Simulation summary

compound	case	theory	remark	result
cleavage of the Ge–Ge bond in GeH(GeH3)(OH)-GeH3 (Ge cluster model) by HF in aqueous solution	3 further explicit waters, etchant at 1 mol/L, an alternative to the lowest path found, direct path with no adduct	LC-ωPBE-D3(BJ)/SMD//B3LYP-D4	this method missed its lab check; ωB97M-V's barriers for Ge and SiGe are far above those from measured etch rates	Gibbs free energy barrier at 25 °C (largest rise from the reactants or any preceding minimum) 155.5 kJ mol⁻¹
breaking of the Si-Ge bond in a cluster model of SiGe, SiH2F-GeH3, on reaction with HF in the aqueous phase	3 further explicit waters, etchant at 1 mol/L, associative path	LC-ωPBE-D3(BJ)/SMD//B3LYP-D4	this method missed its lab check; ωB97M-V's barriers for Ge and SiGe are far above those from measured etch rates	Gibbs free energy barrier at 25 °C (largest rise from the reactants or any preceding minimum) 86.6 kJ mol⁻¹; common logarithm of the transition-state theory (TST) rate per bond per second in 1 molar etchant at 25 °C -2.4